{"compound": "atomic Cl adsorbed on bare Cu(100)", "system": "coverage 0.99 per nm²", "method": "r²SCAN+rVV10", "net Bader charge on the adsorbate [e]": -0.57, "work function change on adsorption [eV]": 0.05, "magnitude of the adsorbate's Hirshfeld spin moment [μB]": 0.00}
{"compound": "SiC", "space_group": "P6_3mc", "system": "Te_Si substitutional defect at a (0001) double Shockley SF (DSSF) with (6,2) stacking, 4H polytype, Zhdanov symbol read towards the Si-terminated face, charge state q = 0", "method": "PBEsol on rescaled r²SCAN geometries (VASP)", "remark": "not checked against measurements; the charge may not stay on the guest; a lower structure may be missing", "segregation energy (on the site nearest the fault plane, negative if bound, from the bulk's hexagonal site) [eV]": -0.719}
{"compound": "amorphous In-Ga-O with In:Ga = 2:1", "system": "O atom (neighbours Ga at 1.91 Å (which has 4 O), Ga at 1.92 Å (4 O), In at 2.24 Å (6 O), In at 2.26 Å (6 O)), quenched structure 1, no defects", "method": "r²SCAN ΔSCF", "remark": "not checked against measurements; a learned potential made the glass", "core-level O 1s binding-energy shift (relative to its element's mean in the defect-free film) [eV]": 0.95}
{"compound": "amorphous oxide with a metal composition of In:Ga:Zn = 2:3:1", "system": "Ga atom (bonded to 5 O; 2.63 Å from the defect) at interstitial H (charge -1; as a hydroxyl; nearest metals Ga at 2.5 Å, Ga at 2.6 Å, Ga at 2.6 Å, In at 2.9 Å and In at 2.9 Å)", "method": "DFT (r2SCAN)", "remark": "not checked against measurements; a learned potential made the glass; it may ionize in a larger cell; metals trap two of the electrons, and in HSE06 such forms are almost never as stable as charge +1; without the cell's charged background, about 0.2 eV higher per unit of positive charge; with the core hole its sign may differ", "initial-state Ga 1s binding-energy shift (relative to its element's mean in the defect-free film) [eV]": 0.36, "initial-state Ga 1s binding-energy shift (relative to the same atom without the defect) [eV]": -0.06}
{"compound": "gaseous AgCl(CO)", "system": "name: carbonylchlorosilver", "method": "ωB97M-V//ωB97X-D3(BJ)", "C 2p share of the extra electron's orbital in the relaxed anion [%]": 55, "O 2p share of the extra electron's orbital in the relaxed anion [%]": 22, "Ag 5s share of the extra electron's orbital in the relaxed anion [%]": 12, "share of the extra electron's orbital in the relaxed anion that lies outside the free atoms' occupied shells [%]": 6, "root-mean-square radius of the extra electron's orbital in the relaxed anion [Å]": 1.9}
{"compound": "bare C54 TiSi2(001) surface", "system": "reaction H2 → H* + H*, 1.57 nm² periodic slab, gas held at 10 Pa", "method": "transition-state theory on r²SCAN+rVV10", "remark": "this method missed its lab check on barriers; assumes that the H is carried off; the slab has a lower form", "log10 of the net rate per site in s⁻¹, ignoring competing reactions (150 °C)": 3.7, "log10 of the net rate per site in s⁻¹, ignoring competing reactions (250 °C)": 3.5, "log10 of the net rate per site in s⁻¹, ignoring competing reactions (350 °C)": 3.4, "log10 of the net rate per site in s⁻¹, ignoring competing reactions (450 °C)": 3.3}
{"compound": "cyclo-CCH(O)CHCHCHCH2 adsorbed on Rh(211)", "method": "rev-vdW-DF2", "shortest bond from adsorbate O to surface Rh [Å]": 2.06, "shortest bond from adsorbate C to surface Rh [Å]": 2.02, "O-C bond length within the adsorbate [Å]": 1.43, "longest C-C bond length within the adsorbate [Å]": 1.53}
{"compound": "interstitial N at the coincidence interface of Al3Sc(111) with N-terminated WC-type TaN(0001)", "system": "one solute atom per 0.87 nm², matched at 1:4 surface cells, rotated by 0°, TaN strained by -1.6% and -1.6%", "method": "DFT (r2SCAN)", "remark": "this method missed its lab check; an idealized interface, with no sites tried inside the TaN; the conductor would break within itself first; the fracture surfaces are metastable", "Rice-Wang change in the work of separation per solute atom (negative if embrittling) (solute on the Al3Sc fracture surface) [eV]": -0.40, "change in the work of separation per area (solute on the Al3Sc fracture surface) [J/m²]": -0.07}
{"compound": "amorphous SiO2 with one OH group to six Si (modelled as Si36O75H6)", "system": "one Kr atom, at one cell's bottleneck, in a ring of 7 Si and 7 O atoms, centred 2.16 Å from the nearest atom of the undisturbed glass, closest contact Kr to O 2.75 Å", "method": "transition-state theory on r²SCAN+rVV10", "remark": "not checked against measurements; the glass is a bond-switching model; may hold only below about 10^5 Pa; uncertain by an order of magnitude or more; a real film may be far more permeable", "log10 of the permeability in mol/(m s Pa) (that cell's, dilute gas, 25 °C)": -37.3}
{"compound": "single Ag adatom at a close-packed step of Mo(110)", "method": "transition-state theory on RPBE with r²SCAN+rVV10's prefactor", "remark": "the same calculation in r2SCAN+rVV10 missed its lab check on barriers; only a scale, as the barrier is under 3 kT", "rate per path of hopping on the terrace (250 °C) [s⁻¹]": 3.9e+10, "rate per path of hopping on the terrace (400 °C) [s⁻¹]": 7.3e+10}
{"compound": "Ga2NiCa", "space_group": "Cmcm", "system": "r²SCAN geometry, a < c < b setting", "method": "PBEsol + Boltzmann transport with a constant relaxation time", "remark": "the same calculation in r2SCAN missed its lab check on Hall coefficients for a constant mean free path", "ordinary weak-field Hall coefficient at 295 K (negative if electron-like) (field along a) [×10⁻¹⁰ m³/C]": -0.119, "ordinary weak-field Hall coefficient at 295 K (negative if electron-like) (field along b) [×10⁻¹⁰ m³/C]": 2.86, "ordinary weak-field Hall coefficient at 295 K (negative if electron-like) (field along c) [×10⁻¹⁰ m³/C]": -0.245, "ordinary weak-field Hall coefficient at 295 K (negative if electron-like) (averaged over directions) [×10⁻¹⁰ m³/C]": 0.832}
{"compound": "diamond cubic Si", "system": "Zn_Si center, neutral defect with 2 unpaired electrons, concentration 1 × 10²⁰ cm⁻³", "method": "HSE06 (partly with r²SCAN force constants) + T-matrix and Boltzmann transport", "remark": "the same calculation in r2SCAN missed its lab check; leaves out scattering by the defect's spin or reorientation; rough, as its electronic state depends on the k-points", "mean phonon-defect scattering rate (1 THz) [ns⁻¹]": 0.40, "mean phonon-defect scattering rate (1.5 THz) [ns⁻¹]": 2.6, "mean phonon-defect scattering rate (2 THz) [ns⁻¹]": 14, "mean phonon-defect scattering rate (3 THz) [ns⁻¹]": 330, "mean phonon-defect scattering rate (4 THz) [ns⁻¹]": 150, "mean phonon-defect scattering rate (6 THz) [ns⁻¹]": 130}
{"compound": "anti-aligned PtSe2-on-SnS2 bilayer in the AbC BaC registry", "system": "stacking sequence read from the bottom up, capital letters denote anions, lattice-matched by strain", "method": "DFT-LDA", "remark": "not checked against measurements; rough, as the gap is nearly or fully closed", "calculated band gap [eV]": 0.12}
{"compound": "the reaction Ir(Cp)* → Ir* + (Cp)* on Ir(111) precovered with 5.8 O per nm²", "system": "1.03 nm² cell", "method": "optB88-vdW//rev-vdW-DF2", "remark": "the same calculation in rev-vdW-DF2 missed its lab check on clean surfaces' barriers; DFT didn't follow the whole path", "activation barrier from the adsorbed reactant [eV]": 2.35, "reverse activation barrier from the separately adsorbed products [eV]": 1.98, "energy of the transition state less that on the clean surface, both relative to the gas [eV]": 1.32}
{"compound": "α-cristobalite SiO2(101) surface with 4.9 single silanol groups per nm²", "system": "surface O atom (bonded to H and Si, and to Zn of the adsorbate; donating an H bond to O; level with the adsorbate-free surface's top heavy atom; one of 2 alike) beside intact adsorbed ZnCl2, adsorbate coverage of 0.61 per nm²", "method": "r²SCAN ΔSCF on r²SCAN+rVV10 geometries", "remark": "its lab check passed, but had no case like this", "core-level O 1s binding energy (from the vacuum level of the adsorbate-free surface, calibrated to one measured line) [eV]": 539.22, "core-level O 1s binding-energy shift (relative to the substrate's own line) [eV]": 1.25, "initial-state part of the O 1s shift (relative to the substrate's own line) [eV]": 1.05, "final-state (screening) part of the O 1s shift (relative to the substrate's own line) [eV]": 0.20}
{"compound": "silicon-rich hydrogenated amorphous silicon nitride (SiN:H) with 13% H (modelled as Si52N56H16)", "system": "reaction Si-Si + H2O → Si-OH + H-Si of one molecule with one Si-Si bond, at one 2.6 Å bond picked for a low transition state, with the attacked Si bonded to 2 N and 2 Si, and the leaving Si to 1 N and 3 Si at angles of 109°, 112° and 126° to the bond", "method": "r²SCAN on r²SCAN+rVV10 geometries", "remark": "not checked against measurements; the glass is a bond-switching model", "energy of the molecule beside the bond before it reacts (relative to the free gas and the empty glass) [eV]": -0.52}
{"compound": "a free-standing (101) film of 6 cation layers cut from polar orthorhombic (Pca21) HfO2", "system": "polar axis c, bare", "method": "HSE06 on r²SCAN+rVV10 geometries", "remark": "not checked against measurements", "energy of the crystal that it was cut from relative to the bulk monoclinic (P21/c) phase [meV per cation]": 72.4}
{"compound": "perovskite SrTiO3 supercell of 8 formula units with 1 Sr replaced by La and another 1 by Na", "system": "minimum-energy configuration among those sampled, fully optimized, C2 symmetry, a ≤ b ≤ c in pseudocubic notation, monodomain, clamped-cell response at 0 K", "method": "r²SCAN+rVV10 with PBEsol's Born charges and ε∞", "remark": "this method missed its lab check; functionals disagree on whether it's polar; the cell is polar, so this may be a frozen ferroelectric's response; omits the quantum motion that keeps real SrTiO3 non-polar", "permittivity between fields of ±1 MV/cm (along c)": 218, "polarization induced by 1 MV/cm (along c) [μC/cm²]": 19.18, "energy density stored at 1 MV/cm (along c) [J/cm³]": 6.33}
{"compound": "monoclinic (P21/c) HfO2 with Fe on 6.25% of the cation sites and compensating vacancies on 1.56% of the O sites", "system": "stress-free, one quasi-random Hf30Fe2O63 cell", "method": "r²SCAN+rVV10", "remark": "not checked against measurements", "energy relative to the polar Pca21 phase [meV per formula unit]": -49.0}
{"compound": "a free-standing (001) film of 6 cation layers cut from monoclinic (P21/c) Hf0.5Zr0.5O2", "system": "Hf and Zr in alternate planes, with 2 × (O replaced by 2 F) on each face per 27 Å² cell", "method": "r²SCAN+rVV10", "remark": "not checked against measurements", "spacing between cation layers 1 and 2 (counted from the surface, mean of both faces) [Å]": 2.630, "spacing between cation layers 2 and 3 (counted from the surface, mean of both faces) [Å]": 2.594, "spacing between cation layers 3 and 4 (counted from the surface, mean of both faces) [Å]": 2.596}
{"compound": "gaseous ZrCl4(SMe2)", "method": "PBE0-D3(BJ)", "Zr-Cl distance (centre to ligand) [Å]": 2.341, "Zr-S distance (centre to ligand) [Å]": 2.805, "intrinsic atomic orbital charge on the central Zr [e]": 1.22, "Bader charge on the central Zr [e]": 2.38}
{"compound": "pair of bare Pt(111) and, as its reference, amorphous SiO2 with 4.1 OH/nm²", "system": "initial uptake of HfCl4 after the inhibitor (dimethylamino)trimethylsilane (100 Pa; a full layer wherever it stays), p_precursor = 10 Pa", "method": "transition-state theory on rev-vdW-DF2//r²SCAN+rVV10 (no better than guessing on published processes)", "remark": "this method missed its lab check on sticking probabilities; first steps on ideal surfaces, not a film's selectivity; one patch of a glass that a learned potential made; the limits are for a further step that takes 1 s or no time; the slab has a lower form; this approach missed its lab check on selectivity; uptake on Pt(111) is rough; uptake on SiO2 may be too high", "lower limit of log10 of the uptake rate on Pt(111) over that on SiO2 (150 °C)": 8.8, "lower limit of log10 of the uptake rate on Pt(111) over that on SiO2 (250 °C)": 5.0, "upper limit of log10 of the uptake rate on Pt(111) over that on SiO2 (150 °C)": 11.2, "upper limit of log10 of the uptake rate on Pt(111) over that on SiO2 (250 °C)": 9.1}
{"compound": "amorphous InGaZnO4 of low density (5.53 g/cm³)", "system": "In atom (neighbours O at 2.06, 2.15, 2.15, 2.38 and 2.40 Å; nearest metal Ga at 3.01 Å; 1.93 Å from the defect) with the most spin in its sphere at an O vacancy (charge +1; the missing O was bonded to 2 In and 1 Ga; nearest metals Ga at 1.3 Å, In at 1.9 Å, In at 2.7 Å, Ga at 3.3 Å and Zn at 3.6 Å)", "method": "DFT (r2SCAN)", "remark": "not checked against measurements; a learned potential made the glass; this method's Ga and In couplings were 30 to 70% too small in two measured radicals; the isotropic part lacks core polarization; this form is never the stable one in HSE06", "isotropic ¹¹⁵In hyperfine coupling [MHz]": 1817, "principal ¹¹⁵In hyperfine value (smallest in size) [MHz]": 1748, "principal ¹¹⁵In hyperfine value (middle in size) [MHz]": 1752, "principal ¹¹⁵In hyperfine value (largest in size) [MHz]": 1952}
{"compound": "dissociation of adsorbed C2H5 into adsorbed C2H4 and H on the Al/Ir-terminated IrAl(110) surface", "method": "harmonic transition-state theory on RPBE//rev-vdW-DF2", "log10 of the forward rate constant in s⁻¹ (200 °C)": 5.9, "log10 of the forward rate constant in s⁻¹ (300 °C)": 7.0, "log10 of the forward rate constant in s⁻¹ (400 °C)": 7.8, "log10 of the backward rate constant in s⁻¹ (300 °C, per site at unit coverages)": 2.0}